DFT results

1. organosilicate glass (SiCOH) in porous form (methyl:Si = 2:3, cell formula Si27C18O45H54), one HF molecule, bottleneck of one cell, d(center–nearest atom) = 2.18 Å in the unperturbed host, guest–host d_min = 2.25 Å for H···H: r2SCAN on r2SCAN+rVV10 geometries (remark: not checked against measurements; the glass is a bond-switching model; a lower path may be missing) energy barrier for permeation from the gas phase to the highest saddle point on the most favourable path through the glass -0.14 eV, migration barrier from the lowest-energy site to the highest saddle point on the most favorable path through the glass 0.29 eV
2. a-SiO2 with a low mass density, one H2 molecule, diffusion bottleneck of a single cell, in an Si10O10 ring, centered 2.84 Å from the closest atom of the guest-free glass, closest contact d(H–O) = 2.56 Å: r2SCAN+rVV10 (remark: not checked against measurements; the glass is a bond-switching model; the top is approximate, as no saddle converged) energy barrier for permeation from the gas phase to the highest saddle point on the most favourable path through the glass -0.05 eV, migration barrier from the lowest-energy site to the highest saddle point on the most favorable path through the glass 0.05 eV, ZPE correction to the permeation barrier 0.05 eV
3. Si30C10O55H30 model of organosilicate glass (SiCOH) with a methyl-to-silicon ratio of 1:3, one triplet O2 molecule, passing through one cell's bottleneck ring (8 Si, 8 O), centered 1.38 Å from the nearest glass atom before insertion, nearest contact O···H = 2.36 Å: PBE0-D3(BJ) on r2SCAN+rVV10 geometries (remark: not checked against measurements; the glass is a bond-switching model; the search can miss sites where the gas takes an electron or reacts) energy barrier for permeation from the gas phase to the highest saddle point on the most favourable path through the glass 0.61 eV, migration barrier from the lowest-energy site to the highest saddle point on the most favorable path through the glass 0.80 eV
4. hydrogenated amorphous silicon carbonitride (SiCN:H) with 39% H (modelled as Si36N22C28H54), one HCl molecule, at one cell's bottleneck, centred 0.98 Å from the nearest atom of the undisturbed glass, closest contact H to H 2.05 Å: r2SCAN+rVV10 (remark: not checked against measurements; the glass is a bond-switching model; for the intact gas, which may also react with the glass; the gas reacts beyond the saddle) energy barrier for permeation from the gas phase to the highest saddle point on the most favourable path through the glass 1.69 eV, migration barrier from the lowest-energy site to the highest saddle point on the most favorable path through the glass 2.16 eV, ZPE correction to the permeation barrier 0.05 eV
5. P-doped silica glass (PSG, atomic P/Si = 1/8, Si32P4O74 supercell), one CH4 molecule, single-cell bottleneck in a ring containing 9 silicon, 1 phosphorus and 10 oxygen atoms, center-to-nearest-atom distance 2.23 Å in the pristine glass, closest approach 2.01 Å between H and O: r2SCAN on r2SCAN+rVV10 geometries (remark: not checked against measurements; the glass is a bond-switching model) energy barrier for permeation from the gas phase to the highest saddle point on the most favourable path through the glass 1.50 eV, migration barrier from the lowest-energy site to the highest saddle point on the most favorable path through the glass 1.32 eV
6. amorphous SiN:H network in which H makes up 20% of the atoms (Si44N62H26 cell), one Kr atom, passing through the bottleneck of one cell (ring of 8 Si and 8 N), centred 1.32 Å from the nearest atom of the undeformed glass, tightest contact Kr to H at 2.33 Å: r2SCAN+rVV10 (remark: not checked against measurements; the glass is a bond-switching model) energy barrier for permeation from the gas phase to the highest saddle point on the most favourable path through the glass 3.65 eV, migration barrier from the lowest-energy site to the highest saddle point on the most favorable path through the glass 3.19 eV, ZPE correction to the permeation barrier 0.02 eV
7. Si32C16O48H32 supercell representing OSG (SiCOH) with one CH2 bridge per three oxygen bridges, one Kr atom, in the ring of 12 Si, 3 C and 9 O atoms forming one cell's bottleneck, centered 1.58 Å from the closest atom of the undeformed glass, with a closest contact of 2.45 Å between Kr and H: PBE0-D3(BJ) on r2SCAN+rVV10 geometries (remark: not checked against measurements; the glass is a bond-switching model) energy barrier for permeation from the gas phase to the highest saddle point on the most favourable path through the glass 0.51 eV, migration barrier from the lowest-energy site to the highest saddle point on the most favorable path through the glass 0.82 eV